HSE06+BSE gives orthorhombic tridymite (SiO2) [C2221] (+0.8% uniaxial strain along [100]) an exciton binding energy (lowest direct state) of 1.341 eV and an index of refraction n at a wavelength of 589 nm accounting for electron-hole attraction of 1.523. Experimentally, unstrained SiO2 (quartz, P3121) has a refractive index of 1.55 (visible range). Experimentally, unstrained SiO2 (α-quartz, P3121) has an exciton binding energy of 0.6 eV (single crystal, approximate, absorption edge minus first exciton peak).

HSE06+BSE predicts that CaGeF6 [R-3m] has an exciton binding energy (lowest direct state) of 1.937 eV and an index of refraction n at a wavelength of 589 nm accounting for electron-hole attraction of 1.566.

HSE06+BSE predicts that SiCl4 [I-42m] (on the lattice of SiBr4) has an exciton binding energy (lowest direct state) of 3.183 eV, an EX (lowest bright state) of 5.149 eV and an index of refraction n at a wavelength of 589 nm accounting for electron-hole attraction of 1.579.

G0W0+BSE gives dehydroxylated pyrophyllite (Al2Si4O11) [P-1] (+2.25% biaxial strain in the (001) plane, other dimensions held) an exciton binding energy (lowest direct state) of 1.122 eV, an EX (lowest bright state) of 5.953 eV and an index of refraction n at a wavelength of 589 nm accounting for electron-hole attraction of 1.578.

HSE06+BSE predicts that TiSiN2O [Cc] has an exciton binding energy (lowest direct state) of 0.775 eV, an EX (lowest bright state) of 2.995 eV and an index of refraction n at a wavelength of 589 nm accounting for electron-hole attraction of 2.292.

HSE06+BSE predicts that ordered Na0.5K0.5H [R3m] has an exciton binding energy (lowest direct state) of 1.289 eV, an EX (lowest bright state) of 3.437 eV and an index of refraction n at a wavelength of 589 nm accounting for electron-hole attraction of 2.091.

HSE06+BSE gives PbMgF6 [Fm-3m] an exciton binding energy (lowest direct state) of 2.438 eV, an EX (lowest bright state) of 3.488 eV and an index of refraction n at a wavelength of 589 nm accounting for electron-hole attraction of 1.538.

HSE06+BSE predicts that B4CO4 [I-4] has an exciton binding energy (lowest direct state) of 0.480 eV, an EX (lowest bright state) of 6.876 eV and an index of refraction n at a wavelength of 589 nm accounting for electron-hole attraction of 1.954.

HSE06+BSE gives LuH2S2Cl [P21/m] (remark: doubtful) an exciton binding energy (lowest direct state) of 0.687 eV and an index of refraction n at a wavelength of 589 nm accounting for electron-hole attraction of 2.196.

G0W0+BSE predicts that ZrBaF6 [Fm-3m] has an exciton binding energy (lowest direct state) of 3.876 eV, an EX (lowest bright state) of 7.391 eV and an index of refraction n at a wavelength of 589 nm accounting for electron-hole attraction of 1.398.

HSE06+BSE gives MgCsRbBrCl3 [I4mm] (+2% biaxial strain in the (001) plane) an exciton binding energy (lowest direct state) of 0.931 eV, an EX (lowest bright state) of 4.850 eV and an index of refraction n at a wavelength of 589 nm accounting for electron-hole attraction of 1.805.

HSE06+BSE predicts that MgBaF4 [Cmcm] has an exciton binding energy (lowest direct state) of 1.270 eV, an EX (lowest bright state) of 8.141 eV and an index of refraction n at a wavelength of 589 nm accounting for electron-hole attraction of 1.543. When MgBaF4 (Cmc21) is measured, the refractive index is 1.473 (at 530 nm, greatest principal value).

HSE06+BSE gives KBaSF [P4/nmm] an exciton binding energy (lowest direct state) of 0.671 eV, an EX (lowest bright state) of 3.119 eV and an index of refraction n at a wavelength of 589 nm accounting for electron-hole attraction of 2.140.

HSE06+BSE gives RbCs3N6Br2 [P4] an exciton binding energy (lowest direct state) of 2.517 eV and an index of refraction n at a wavelength of 589 nm accounting for electron-hole attraction of 1.811.

HSE06+BSE predicts that Lu2Si2O7 [Fd-3m] (remark: doubtful) has an exciton binding energy (lowest direct state) of 1.045 eV, an EX (lowest bright state) of 6.276 eV and an index of refraction n at a wavelength of 589 nm accounting for electron-hole attraction of 1.997. Measurements on Lu2Si2O7 (C2/m) find a refractive index of 1.74 (Ce-doped).

HSE06+BSE gives ZrGeO4 [I-4m2] an exciton binding energy (lowest direct state) of 0.686 eV, an EX (lowest bright state) of 4.513 eV and an index of refraction n at a wavelength of 589 nm accounting for electron-hole attraction of 2.052.